Cu5Au2Ga in I4/mmm, no. 139 / r2SCAN meta-GGA (remark: elastically unstable) / second-order elastic constant C11 236 GPa / second-order elastic constant C12 70.3 GPa / second-order elastic constant C13 150 GPa / second-order elastic constant C33 168 GPa / second-order elastic constant C44 81.6 GPa / second-order elastic constant C66 -1.6 GPa
LaBiO3 in C2/c, no. 15 / r2SCAN meta-GGA / second-order elastic constant C44 22.8 GPa / second-order elastic constant C55 29.9 GPa / second-order elastic constant C66 14.3 GPa / second-order elastic constant C15 3.7 GPa / second-order elastic constant C25 7.6 GPa / second-order elastic constant C35 -2.6 GPa
SrO2 in Pnma / r2SCAN meta-GGA (remark: elastically unstable) / second-order elastic constant C11 107 GPa / second-order elastic constant C12 48.2 GPa / second-order elastic constant C13 52.6 GPa / second-order elastic constant C22 216 GPa / second-order elastic constant C23 26.6 GPa / second-order elastic constant C33 96.6 GPa
GeNb2O6 in R3m, no. 160 / r2SCAN meta-GGA / second-order elastic constant C11 171 GPa / second-order elastic constant C12 84.6 GPa / second-order elastic constant C13 -6.1 GPa / second-order elastic constant C33 125 GPa / second-order elastic constant C44 38.7 GPa / second-order elastic constant C14 0.4 GPa
Pd4Pt3Ga in C2/m, no. 12 / r2SCAN meta-GGA / second-order elastic constant C11 283 GPa / second-order elastic constant C12 200 GPa / second-order elastic constant C13 155 GPa / second-order elastic constant C22 248 GPa / second-order elastic constant C23 189 GPa / second-order elastic constant C33 297 GPa
AgCu2MgO2(SeO4)2 in P1, no. 1 / r2SCAN meta-GGA / second-order elastic constant C24 -22.3 GPa / second-order elastic constant C25 7.0 GPa / second-order elastic constant C26 2.6 GPa / second-order elastic constant C34 -15.9 GPa / second-order elastic constant C35 19.3 GPa / second-order elastic constant C36 -11.2 GPa
Ca2CrNb2O8 in P-1 / r2SCAN+U / second-order elastic constant C44 29.7 GPa / second-order elastic constant C55 48.7 GPa / second-order elastic constant C66 62.7 GPa / second-order elastic constant C14 -2.6 GPa / second-order elastic constant C15 33.0 GPa / second-order elastic constant C16 17.5 GPa
Zr2CuGa3 in Cm, no. 8 / r2SCAN meta-GGA / second-order elastic constant C11 241 GPa / second-order elastic constant C12 100 GPa / second-order elastic constant C13 40.3 GPa / second-order elastic constant C22 202 GPa / second-order elastic constant C23 103 GPa / second-order elastic constant C33 226 GPa